CdMg$_{2}$As$_{2}$ (P$\bar{4}$m2) by PET-OMat-S (machine-learned potential) => ΔE$_{f}$ -0.36 eV atom⁻¹